Simulation summary

| Compound | Space group | System | Functional | Remark | Result |
|---|---|---|---|---|---|
| Y2Mo1.25Ti0.75O7 | I41/a | substitutionally disordered alloy | r²SCAN+U | - | mean nearest neighbour distances (Mo–O) 2.03 Å; mean nearest neighbour distances (Ti–O) 1.97 Å |
| HfZrO4 | Pc | Sr on Hf's site next to W on Hf's site, an ordered alloy | PBE0 | some electrons of Sr_Hf–W_Hf(-5) may be the host's own; Sr_Hf–W_Hf(-5) may not be converged; some electrons of Sr_Hf–W_Hf(-6) may be the host's own; Sr_Hf–W_Hf(-6) may not be converged | transition level above valence band (-5/-6) 5.87 eV |
| LaMg2NbN4 | Pmn21 | (230) face, terminated by a half-occupied layer of La2Mg4Nb2N6, with N beneath, from the bulk band edges | r2SCAN | - | ionization potential 3.31 eV |
| Ba2CaWO6 (barium calcium tungsten oxide) | I4/m | hydrogen interstitial | r²SCAN with HSE06 band edges | further charges may be stable | transition level above valence band (+1/0) 3.73 eV; transition level below conduction band (+1/0) 0.60 eV |
| Y3Mg2Ir2PdZn | Amm2 | (001) face, Zn-terminated, with 2 Y beneath | r2SCAN | - | work function 2.95 eV |
| Ba2Ir3O9 | I23 | dilute Co solute | r2SCAN | it replaces Ir | heat of solution at saturation 0.99 eV; change of volume -4.7 Å³ per solute atom |
| SrSnS3 | Pnma | hydrogen interstitial | HSE06 | further charges may be stable | transition level above valence band (+1/0) 1.58 eV; transition level below conduction band (+1/0) 0.03 eV |
| CsLiCN2 | P2/c | nitrogen vacancy, optimal growth conditions for forming the defect | r²SCAN with HSE06 band edges | - | formation energy with Fermi level at valence band top (charge +1) -1.45 eV; formation energy with Fermi level at valence band top (charge 0) 1.76 eV; formation energy with Fermi level at valence band top (charge -1) 5.53 eV; formation energy with Fermi level at valence band top (charge -2) 9.98 eV |
| zinc blende indium monophosphide | - | pair made of a cadmium dopant on an indium site and a selenium dopant on a phosphorus site | HSE06 | - | net spin moment (charge 0) 0 μB |
| zinc-blende GaAs | F-43m | B on Ga's site next to Ga on As's site | HSE06 | B_Ga–Ga_As(-2) can rearrange into a lower defect; B_Ga–Ga_As can rearrange into a lower defect | binding energy (positive if they attract) (B_Ga(0) + Ga_As(-2) → B_Ga–Ga_As(-2)) 0.40 eV |
| α-Fe2O3 | R-3c | Fe migration by the vacancy mechanism, charge: 3, path: the easiest | HSE06 on a learned potential's paths | - | migration barrier 1.41 eV |
| Ta2Ni0.75Si0.25 | I4/mcm | substitutionally disordered alloy | r2SCAN | - | mean nearest neighbour distances (Ta–Ni) 2.63 Å; mean nearest neighbour distances (Ta–Si) 2.65 Å; mean nearest neighbour distances (Ni–Ni) 2.43 Å; mean nearest neighbour distances (Ni–Si) 2.44 Å; mean nearest neighbour distances (Si–Si) 2.56 Å |
| Cs3NpO4(OH)2·3H2O | C2/c | (11-1) surface, ending in H over 2 Cs, CsO2, O, OH, 2 H, O3H, H, H and O2H, from the bulk band edges | HSE06 | - | electron affinity 2.01 eV |
| Sc2PdAg | P4/mmm | (102) face, Sc2PdAg-terminated, with Sc2PdAg beneath | r2SCAN | - | outer atoms move out from slab middle (Sc) 0.02 Å; outer atoms move out from slab middle (Pd) -0.37 Å; outer atoms move out from slab middle (Ag) -0.04 Å |
| Chevrel-phase SnMo6Se8 | - | (10-11) face, terminated by a half-occupied layer of Sn, with Se beneath | r2SCAN | - | tensile surface stress averaged over directions 0.4 N/m |
| BiSnBS4 | P21 | indium dopant on a tin site | r²SCAN+rVV10 with HSE06 band edges | further charges may be stable | transition level above valence band (+1/-1) 0.96 eV; transition level below conduction band (+1/-1) 1.09 eV |
| Sr3Fe2O5Cl2 | I4/mmm | (001) face, Cl-terminated, with Sr beneath | r²SCAN+U | - | moment within spheres of topmost atoms (Fe) 3.76 μB |
| CdTlSb | Pnma | (100) face, Tl-terminated, with Cd beneath | r²SCAN+rVV10 | - | tensile surface stress averaged over directions 0.8 N/m |
| WSeS (tungsten sulfide selenide) | P-3m1 | promethium dopant on a tungsten site | r²SCAN+rVV10 with HSE06 band edges | further charges may be stable | emission width at 300 K (electron capture at charge 0) 0.15 eV |
| FeSnF6 | P-1 | (101) surface, ending in F over 2 F, from the bulk band edges | r²SCAN+U | - | ionization potential 6.94 eV |
| Zr6AuBi | Pm-3 | (110) face, terminated by a half-occupied layer of AuBi, with 2 Zr beneath | r2SCAN | - | work function 3.78 eV |
| La2SiO5 (lanthanum monosilicate) | P21/c | interstitial silicon | r²SCAN with HSE06 band edges | further charges may be stable | transition level above valence band (-2/-4) 5.65 eV; transition level below conduction band (-2/-4) 0.59 eV |
| ZrFe5P3 | Pnma | (100) surface, ending in Fe over P and, on the other side, ending in 2 Fe over Fe | r2SCAN | - | mean surface energy 1.92 J/m²; mean tensile surface stress averaged over directions 0.3 N/m |
| Tl2Hg3S4 | C2/c | (100) surface, ending in TlS over S | r²SCAN+rVV10 | - | outer atoms move out from slab middle (S) 0.11 Å; outer atoms move out from slab middle (Tl) -0.11 Å |
| RbScCr2O8 | P-3m1 | (0001) face, terminated by a half-occupied layer of Rb, with O beneath, from the bulk band edges | r2SCAN | - | electron affinity 3.69 eV |
| TmZnSn2 | P4/nmm | (100) surface, ending in TmZnSn2 over TmZnSn2 | r2SCAN | - | outer atoms move out from slab middle (Tm) -0.07 Å; outer atoms move out from slab middle (Zn) -0.32 Å |
| corundum-type diindium trioxide | R-3c | chromium dopant on an indium site, optimal growth conditions for forming the defect | r²SCAN with HSE06 band edges | - | formation energy with Fermi level at valence band top (charge +3) -3.66 eV; formation energy with Fermi level at valence band top (charge +2) -2.71 eV; formation energy with Fermi level at valence band top (charge +1) -1.41 eV; formation energy with Fermi level at valence band top (charge 0) 0.46 eV |
| Pd2In3 | P-3m1 | (10-10) surface, ending in PdIn over PdIn | r2SCAN | - | work function 4.21 eV |
| YBi(PO4)2 | I-4m2 | bismuth-on-yttrium antisite defect, optimal growth conditions for forming the defect | r²SCAN with HSE06 band edges | further charges may be stable | formation energy with Fermi level at valence band top (charge 0) 0.08 eV; formation energy with Fermi level at valence band top (charge -1) 5.41 eV; formation energy with Fermi level at valence band top (charge -2) 9.82 eV; formation energy with Fermi level at valence band top (charge -3) 15.02 eV; formation energy with Fermi level at valence band top (charge -4) 19.55 eV |
| SrCa8Sb6 | R-3 | (10-10) face, SrCa8Sb6-terminated, with SrCa8Sb6 beneath, from the bulk band edges | HSE06 | - | electron affinity 2.46 eV |
| Pr5B2C5 | P4/ncc | (001) face, Pr4C-terminated, with 4 C beneath | r2SCAN | - | surface energy 1.18 J/m2 |
| LiZnCl3 | Cmc21 | - | r²SCAN+rVV10 | - | energy above hull 8 meV/atom; cohesive energy 3.15 eV/atom; density 2.79 g/cm³ |